Calculated properties

1. GaAlPAs (space group P3m1), +1% biaxial strain in the (0001) plane, other dimensions held: DFT-PBEsol mean distance to the closest neighbouring atom 2.408 Å, shortest Ga–neighbor distance in the first coordination shell 2.377 Å, largest Ga–ligand distance in the first coordination shell 2.462 Å
2. ordered Mg₀.₅Zn₀.₅O (space group Cm), +1% equibiaxial strain in (010), other strain components zero: DFT-PBEsol mean distance to the closest neighbouring atom 1.982 Å, shortest Zn–neighbor distance in the first coordination shell 1.979 Å, largest Zn–ligand distance in the first coordination shell 2.011 Å
3. ScIn2GaO6 (space group R3), +3% biaxial strain in the (10-10) plane, other dimensions held: DFT-PBEsol mean distance to the closest neighbouring atom 2.077 Å, shortest Ga–neighbor distance in the first coordination shell 1.989 Å, largest Ga–ligand distance in the first coordination shell 2.162 Å
4. MoGeSi (space group I4mm), +2.4% equibiaxial strain in (001), other strain components zero: DFT-PBEsol mean distance to the closest neighbouring atom 2.626 Å, shortest Ge–neighbor distance in the first coordination shell 2.607 Å, largest Ge–ligand distance in the first coordination shell 2.734 Å
5. TiSe2, sheet, -1.2% biaxial strain in its plane: DFT-PBEsol mean distance to the closest neighbouring atom 2.526 Å, separation of the outermost nuclei along the surface normal 3.151 Å, shortest Ti–neighbor distance in the first coordination shell 2.526 Å, largest Ti–ligand distance in the first coordination shell 2.526 Å
6. ordered W₀.₇₅Mo₀.₂₅S₂ (space group P6̄m2), shear strain of +1.5% between the [11̄00] and [0001] directions: PBE+D3(BJ) mean distance to the closest neighbouring atom 2.404 Å, shortest W–neighbor distance in the first coordination shell 2.406 Å, largest W–ligand distance in the first coordination shell 2.408 Å
7. Li₈ZrO₆ (space group R3̄), shear strain of +1.8% between the [112̄0] and [11̄00] directions: DFT-PBEsol mean distance to the closest neighbouring atom 1.926 Å, shortest Li–neighbor distance in the first coordination shell 1.868 Å, largest Li–ligand distance in the first coordination shell 2.638 Å
8. K₄SrSe₂F₂ (space group P4/mmm), +2.4% uniaxial deformation along [001], cell otherwise fixed: PBE+D3(BJ) mean distance to the closest neighbouring atom 2.766 Å, shortest K–neighbor distance in the first coordination shell 2.518 Å, largest K–ligand distance in the first coordination shell 2.518 Å
9. SnC (space group R3m), +1.5% equibiaxial strain in (0001), other strain components zero: DFT-PBE mean distance to the closest neighbouring atom 2.216 Å, shortest C–neighbor distance in the first coordination shell 2.213 Å, largest C–ligand distance in the first coordination shell 2.228 Å
10. In₄Si₃O₁₂ (space group I4̄3d), lattice parameters set to Bi₄Si₃O₁₂ values: DFT-PBEsol mean distance to the closest neighbouring atom 1.759 Å, mean bond length between the In site and its 3 nearest neighbours 2.109 Å
11. HfS2, sheet: DFT-PBE mean distance to the closest neighbouring atom 2.558 Å, separation of the outermost nuclei along the surface normal 2.896 Å, a-axis lattice constant 3.652 Å, mean bond length between the Hf site and its 6 nearest neighbours 2.558 Å
12. Nb₂Ru₄CuAl₃ (space group Amm2), +1.6% equibiaxial strain in (010), other strain components zero: DFT-r2SCAN mean distance to the closest neighbouring atom 2.617 Å, shortest Ru–neighbor distance in the first coordination shell 2.602 Å, largest Ru–ligand distance in the first coordination shell 3.175 Å
13. AlHf₂NbO₈ (space group Cmm2), lattice parameters set to VHf₂NbO₈ values: DFT-PBEsol mean distance to the closest neighbouring atom 1.981 Å, mean bond length between the Al site and its 6 nearest neighbours 1.973 Å
14. SnPbF8, sheet: DFT-PBE mean distance to the closest neighbouring atom 1.995 Å, separation of the outermost nuclei along the surface normal 3.954 Å, a-axis lattice constant 6.051 Å, mean bond length between the Pb site and its 6 nearest neighbours 2.129 Å
15. Na₂ZnSe₂ (space group P2₁/c), lattice parameters set to Na₂ZnS₂ values: DFT-PBE mean distance to the closest neighbouring atom 2.559 Å, avg. 1NN shell distance (Se site) 2.466 Å
16. W₂N (space group I4₁/amd), lattice parameters set to Ta₂N values: DFT-PBEsol mean distance to the closest neighbouring atom 2.147 Å, mean bond length between the W site and its 3 nearest neighbours 2.176 Å
17. PdPtSi2 (space group P21/m), on the lattice of PdNiSi2: DFT-PBE mean distance to the closest neighbouring atom 2.393 Å, mean bond length between the Pt site and its 10 nearest neighbours 2.600 Å
18. LiAg₂Ga (space group Fm3̄m), lattice parameters set to LiAg₂Al values: DFT-PBEsol mean distance to the closest neighbouring atom 2.701 Å, mean bond length between the Ga site and its 8 nearest neighbours 2.701 Å
19. Y₃Al₂BN₆ (space group P3m1), lattice parameters set to In₃Al₂BN₆ values: DFT-r2SCAN mean distance to the closest neighbouring atom 1.870 Å, mean bond length between the Y site and its 4 nearest neighbours 2.129 Å
20. Ge₂Sb₂S₅ (space group P3̄m1), lattice parameters set to Ge₂Ga₂S₅ values: rev-vdW-DF2 mean distance to the closest neighbouring atom 2.602 Å, mean bond length between the Sb site and its 3 nearest neighbours 2.609 Å
21. HfSSe (space group P3m1), +1.5% uniaxial deformation along [11̄00], cell otherwise fixed: PBE+D3(BJ) mean distance to the closest neighbouring atom 2.581 Å, shortest S–neighbor distance in the first coordination shell 2.537 Å, largest S–ligand distance in the first coordination shell 2.546 Å
22. ScInSe₂Te (space group R3m), lattice parameters set to ScGaSe₂Te values: PBE+D3(BJ) mean distance to the closest neighbouring atom 2.715 Å, mean bond length between the In site and its 6 nearest neighbours 2.856 Å
23. AlN, shear strain of +3.38% between the [11̄00] and [0001] directions: DFT-PBEsol mean distance to the closest neighbouring atom 1.886 Å, shortest N–neighbor distance in the first coordination shell 1.885 Å, largest N–ligand distance in the first coordination shell 1.904 Å
24. PtNiSi₂ (space group Pmn2₁), +1.6% equibiaxial strain in (100), other strain components zero: DFT-PBE mean distance to the closest neighbouring atom 2.387 Å, shortest Pt–neighbor distance in the first coordination shell 2.382 Å, largest Pt–ligand distance in the first coordination shell 2.881 Å
25. BaGa₂H₂ (space group P3̄m1): DFT-r2SCAN (remark: doubtful) mean distance to the closest neighbouring atom 1.876 Å
26. AlAs (space group F-43m), on the lattice of AlP: DFT (LDA) mean distance to the closest neighbouring atom 2.357 Å, mean bond length between the As site and its 4 nearest neighbours 2.357 Å
27. Lu8Te (space group P-62m), -3% uniaxial strain along [11-20], other dimensions held: DFT-r2SCAN mean distance to the closest neighbouring atom 3.159 Å, shortest Te–neighbor distance in the first coordination shell 3.046 Å, largest Te–ligand distance in the first coordination shell 3.688 Å
28. TaVO₅ (space group C2/m), +2% equibiaxial strain in (001), other strain components zero: DFT-PBE mean distance to the closest neighbouring atom 1.791 Å, shortest Ta–neighbor distance in the first coordination shell 1.828 Å, largest Ta–ligand distance in the first coordination shell 2.198 Å
29. Al₃N₂P (space group P3m1), lattice parameters set to Ga₃N₂P values: DFT-PBEsol mean distance to the closest neighbouring atom 1.998 Å, avg. 1NN shell distance (Al site) 1.999 Å
30. TaWSe4 (space group P-6m2), +1.5% uniaxial strain along [11-20], other dimensions held: PBE+D3(BJ) mean distance to the closest neighbouring atom 2.563 Å, shortest Ta–neighbor distance in the first coordination shell 2.580 Å, largest Ta–ligand distance in the first coordination shell 2.589 Å
31. ordered W₀.₅Mo₀.₅Se₂ (space group P3̄m1), lattice parameters set to WMoS₄ values: PBE+D3(BJ) mean distance to the closest neighbouring atom 2.493 Å, mean bond length between the Se site and its 3 nearest neighbours 2.493 Å
32. elpasolite Rb₂KVF₆, -3.6% uniaxial deformation along [111], cell otherwise fixed: DFT-PBEsol mean distance to the closest neighbouring atom 2.196 Å, shortest Rb–neighbor distance in the first coordination shell 3.015 Å, largest Rb–ligand distance in the first coordination shell 3.139 Å